Calculations on ligand exchange between [Sb(OH)4]⁻ and C2H4O2 yielding [Sb(C2H3O2)(OH)3]⁻ and H2O in aqueous solution (ligand, in any protonation state: acetate) with r2SCAN-D4/SMD//B3LYP-D4 with 12 explicit outer waters (remark: not checked against measurements, and ωB97M-V/SMD's mean absolute error on binding constants is 1.8 log units) yield a log10 of the equilibrium constant at 25 °C of 6.2.